First-principles data

[B2GP-PLYP-D3(BJ)//ωB97X-D3(BJ)] gaseous Ru(CO)5, name: pentacarbonylruthenium (remark: not checked against measurements): vertical IE = 8.81 eV, adiabatic ionization energy = 7.87 eV, adiabatic electron affinity Eea = 0.73 eV, VDE of the anion = 1.97 eV
[HSE06 ΔSCF on r2SCAN+rVV10 geometries] amorphous SiO2 surface with F at an areal density of 4.1 atoms/nm², surface Si atom (bonded to 3 O, and to Cl of the adsorbate; 3.4 Å below the adsorbate-free surface's top heavy atom) beside reacted BCl3 (split into BCl2 (on O) and Cl (on Si)), coverage 0.69 per nm² (remark: its lab check passed, but had no case like this; one small patch, and a learned potential made the glass; the surface is metastable, as it has a lower form; other products may be lower): binding energy Eb of the silicon 2p3/2 level with respect to the vacuum level of the surface without adsorbates (calibrated to one measured line) = 109.47 eV, Si 2p3/2 BE shift from the substrate signal = -0.10 eV
[LDA] Ca-doped antipolar orthorhombic Pbca Hf0.5Zr0.5O2 with 3.12% Ca on the cation sites and 1.56% charge-compensating O vacancies on the O sites, clamped to the polar phase's (001) plane at +3% biaxial strain, in its own lowest orientation, one quasi-random Zr16Hf15CaO63 cell (remark: not checked against measurements): shortest axis of the pseudocubic unit cell = 4.853 Å, intermediate edge length of the pseudocubic cell = 5.151 Å, longest edge of the pseudocubic cell = 5.355 Å
[rev-vdW-DF2//r2SCAN+rVV10] clean platinum (111) surface, reaction Ru(dmbd)(CO)3 → C9H9O3Ru* + H* (by C-H scission; Ru(dmbd)(CO)3 = tricarbonyl(2,3-dimethylbutadiene)ruthenium), 1.07 nm² cell (remark: r2SCAN+rVV10 missed its lab check on barriers; its electronic state is in doubt; the adsorbed molecule has a nearly broken bond): energy barrier with respect to the adsorbed state = 0.56 eV